Calculated properties

| Formula | Space group | Case | Functional | Average distance between the defect C atom and 4 neighboring In atoms [Å] | Average distance between the defect F atom and 2 neighboring In atoms [Å] | Total magnetic moment (spin contribution) [μ_B] |
|---|---|---|---|---|---|---|
| bixbyite In2O3 | Ia-3 | C on O's site next to F on O's site, charge -1, C1 symmetry | DFT-r2SCAN | 2.132 | 2.210 | 0 |